[r²SCAN shifted to the HSE06 gap with spin–orbit coupling] BiCsP2S6 [P21]: long-wavelength refractive index = 2.49, high-frequency dielectric constant = 6.19, real refractive index (589 nm) = 2.74, long-wavelength birefringence = 0.066, refractive-index anisotropy at 589 nm = 0.068, direct-transition absorption onset at α = 1 × 10⁴ cm⁻¹ = 2.55 eV
[r²SCAN shifted to the HSE06 gap] calcium copper sulfide (CaCu2S2) [I41/amd]: long-wavelength refractive index = 2.43, high-frequency dielectric constant = 5.89, real refractive index (589 nm) = 2.61, long-wavelength birefringence = 0.010, refractive-index anisotropy at 589 nm = 0.054, Abbe value = 8.5
[r²SCAN shifted to the HSE06 gap] terbium dysprosium silver oxide (TbDyAg2O4) [P-3m1]: long-wavelength refractive index = 2.07, high-frequency dielectric constant = 4.27, real refractive index (589 nm) = 2.14, long-wavelength birefringence = 0.072, refractive-index anisotropy at 589 nm = 0.092, Abbe value = 21
[r²SCAN+U+rVV10 shifted to the HSE06 gap] C4H16Mn2N2O14P2 [P21/c]: long-wavelength refractive index = 1.60, high-frequency dielectric constant = 2.55, real refractive index (589 nm) = 1.61, long-wavelength birefringence = 0.067, refractive-index anisotropy at 589 nm = 0.071, Abbe value = 58
[r²SCAN shifted to the HSE06 gap] In3GaO6 [R-3]: long-wavelength refractive index = 1.97, high-frequency dielectric constant = 3.88, real refractive index (589 nm) = 2.02, long-wavelength birefringence = 0.019, refractive-index anisotropy at 589 nm = 0.020, Abbe value = 25
[r²SCAN shifted to the HSE06 gap] vanadium antimonate [P21/c]: long-wavelength refractive index = 2.16, high-frequency dielectric constant = 4.65, real refractive index (589 nm) = 2.29, long-wavelength birefringence = 0.133, refractive-index anisotropy at 589 nm = 0.219, Abbe value = 6.1
[r²SCAN+rVV10 shifted to the HSE06 gap] sodium lead indium bromide (Na2Pb2InBr7) [Imm2]: long-wavelength refractive index = 2.10, high-frequency dielectric constant = 4.42, real refractive index (589 nm) = 2.26, long-wavelength birefringence = 0.082, refractive-index anisotropy at 589 nm = 0.158, direct-transition absorption onset at α = 1 × 10⁴ cm⁻¹ = 2.68 eV
[r²SCAN shifted to the HSE06 gap] potassium mercury aluminum fluoride (KHgAlF6) [P-31c]: long-wavelength refractive index = 1.44, high-frequency dielectric constant = 2.08, real refractive index (589 nm) = 1.45, long-wavelength birefringence = 0.042, refractive-index anisotropy at 589 nm = 0.045, Abbe value = 61
[r²SCAN+rVV10 shifted to the HSE06 gap] Cs4K2BiAs [P-6m2]: long-wavelength refractive index = 2.69, high-frequency dielectric constant = 7.22, real refractive index (589 nm) = 1.47, long-wavelength birefringence = 0.084, refractive-index anisotropy at 589 nm = 1.510, direct-transition absorption onset at α = 1 × 10⁴ cm⁻¹ = 0.92 eV
[r²SCAN shifted to the HSE06 gap] CaBi2TcO6 [P21/c]: long-wavelength refractive index = 2.41, high-frequency dielectric constant = 5.80, real refractive index (589 nm) = 2.53, long-wavelength birefringence = 0.045, refractive-index anisotropy at 589 nm = 0.050, Abbe value = 13
[r²SCAN shifted to the HSE06 gap] Cs2Tl2CdF6 [C2/m]: long-wavelength refractive index = 1.64, high-frequency dielectric constant = 2.69, real refractive index (589 nm) = 1.67, long-wavelength birefringence = 0.019, refractive-index anisotropy at 589 nm = 0.018, Abbe value = 32
[r²SCAN+rVV10 shifted to the HSE06 gap] C8H13NO3S [P21]: long-wavelength refractive index = 1.62, high-frequency dielectric constant = 2.63, real refractive index (589 nm) = 1.63, long-wavelength birefringence = 0.018, refractive-index anisotropy at 589 nm = 0.019, Abbe value = 73
[r²SCAN shifted to the HSE06 gap] AuSr2O2F [R-3m]: long-wavelength refractive index = 1.89, high-frequency dielectric constant = 3.58, real refractive index (589 nm) = 1.95, long-wavelength birefringence = 0.004, refractive-index anisotropy at 589 nm = 0.004, Abbe value = 21
[r²SCAN+rVV10 shifted to the HSE06 gap] BaLu2Te4 [Pnma]: long-wavelength refractive index = 2.76, high-frequency dielectric constant = 7.62, real refractive index (589 nm) = 3.13, long-wavelength birefringence = 0.059, refractive-index anisotropy at 589 nm = 0.132, direct-transition absorption onset at α = 1 × 10⁴ cm⁻¹ = 2.21 eV
[r²SCAN+rVV10 shifted to the HSE06 gap] rubidium thiocyanate [Pnma]: long-wavelength refractive index = 1.64, high-frequency dielectric constant = 2.69, real refractive index (589 nm) = 1.67, long-wavelength birefringence = 0.263, refractive-index anisotropy at 589 nm = 0.292, Abbe value = 28
[r²SCAN shifted to the HSE06 gap] SmCuTeS [Pbca]: long-wavelength refractive index = 3.21, high-frequency dielectric constant = 10.3, real refractive index (589 nm) = 3.65, long-wavelength birefringence = 0.032, refractive-index anisotropy at 589 nm = 0.159, direct-transition absorption onset at α = 1 × 10⁴ cm⁻¹ = 0.94 eV